Computed values

According to LAK ΔSCF on r2SCAN geometries, a Ga atom (neighbours O at 1.84, 1.89, 1.91 and 2.24 Å; H at 1.66 Å; nearest metal Ga at 2.98 Å; 1.66 Å from the defect) at an O vacancy holding one H (charge +1; as H on metal; the missing O was bonded to 2 In and 1 Ga; nearest metals Ga at 1.7 Å, In at 2.2 Å, In at 2.3 Å, In at 3.6 Å and In at 3.7 Å) in amorphous indium-gallium oxide (1:1 In:Ga) (remark: not checked against measurements; a learned potential made the glass; without the cell's charged background, about 0.2 eV higher per unit of positive charge) has a Ga 2p core-level binding energy shift relative to the Ga average in the defect-free film of 0.06 eV.
According to DFT-PBEsol, rock-salt MgO with 2 Sc for Mg and 2 N for O in 16 formula units (lowest arrangement found, stress-free, space group Fmmm, pseudocubic axes a ≤ b ≤ c) (remark: the same calculation in PBEsol on the r2SCAN+rVV10 structure missed its lab check) has an optical dielectric constant along the a axis of 3.58, an optical dielectric constant along the b axis of 3.77 and an ε_∞ (E ∥ c) of 3.77.